Computed values

Task: estimate the HSE06 result for B2 CoFe.
Answer: electronic DOS in a window of about ±0.2 eV centered on the Fermi energy 0.129 states/eV per atom, spin polarization near the Fermi level 78.16 % and maximum site-projected spin moment 3.337 μ_B
In the lab, it shows an ordered moment of 2.8 μB (for Fe, ordered alloy, approximate, neutron diffraction and magnetization).

Q: What does r2SCAN give for tetragonal LaPdSi (space group I4_1md) (+0.75% [110] uniaxial strain)?
A: The cell parameter a is 4.292 Å, the cell parameter along the c axis is 14.64 Å, the crystallographic density D_x is 6.733 g/cm³, the avg. NN distance r_NN is 2.708 Å, the shortest center-to-vertex distance in the La coordination polyhedron is 3.209 Å and the longest La–neighbour distance in the first coordination sphere is 3.306 Å.

Q: What does PBEsol give for tetragonal Ti2Cu2Si2AsP (space group P4mm)?
A: The calculated electronic band gap is 0.0 eV.

Q: What does PBEsol give for orthorhombic NaBiTi2O6 (space group Imm2)?
A: The atomic volume is 11 Å³/atom.